Computed values

| formula | space group | system | theory | remark | result | experiment |
|---|---|---|---|---|---|---|
| orthorhombic CSi4Sn | Imm2 | - | r2SCAN | - | cell length a 3.666 Å; b 3.778 Å; cell parameter along the c axis 16.05 Å | - |
| orthorhombic Pt3Ta | Pmmn | - | PBEsol | - | DOS near EF (about ±0.4 eV) 0.535 states/eV per atom | - |
| rhombohedral NiO6PtSr2(11-20) surface | R-3 | 11.1 Å thick film | r2SCAN | - | mean NN distance 1.999 Å; geometric slab thickness excluding atomic radii 10.75 Å; shortest interatomic distance 1.743 Å | - |
| triclinic Bi5O12Sc2Y | P1 | - | r2SCAN | - | E_f -2.23 eV/atom | - |
| tetragonal MoO2(110) surface | - | 6.5 Å thick film | PBEsol | doubtful | workfunction 4.18 eV | MoO2 (P21/c): work function = 5.9 eV (photoemission spectroscopy) |
| trigonal Al2CNTa4 | P-3m1 | - | LDA | - | DOS near EF (about ±0.2 eV) 0.267 states/eV per atom | - |
| Ti6CN3 | P21/m | - | r2SCAN+rVV10 | doubtful: it includes the strain energy of another functional's geometry | E_f -1.48 eV/atom | - |
| PtAl3 | Pnma | - | HSE06 | - | calculated electronic band gap 0.00 eV | - |
| tetragonal CGa2Ru2Y | P4/mmm | point defect Ag_Ru, site fraction 1/8 | HSE06 | - | substitutional energy 3.23 eV | - |
| Pd5Ag4 | I4/mmm | neutral Pd vacancy (next to 6 Ag and 6 Pd), 27-atom cell, Ag-rich | PBEsol | - | formation energy E_f 1.29 eV | - |
| orthorhombic AlInZnZr | Pmmm | point defect V_In^{0}, 32-atom supercell, elemental reference states | BEEF-vdW | doubtful: it includes the strain energy of another functional's geometry | formation energy E_f 1.06 eV | - |
| trigonal BSe | P-3m1 | nanosheet, 1L | HSEsol | - | conduction band minimum below the vacuum level 2.48 eV | - |